amorphous InGaZnO4 (cooled at 3 K/ps), O atom (bonded to 1 In, 1 Ga and 1 Zn; 3.20 Å from the defect) at interstitial H (charge +1; as a hydroxyl; nearest metals Ga at 2.3 Å, Ga at 2.6 Å, In at 2.8 Å, In at 3.1 Å and In at 3.1 Å) by HSE06 on r2SCAN geometries (remark: such values missed their lab check; a learned potential made the glass) → ¹⁷O quadrupolar coupling constant C_Q 4.83 MHz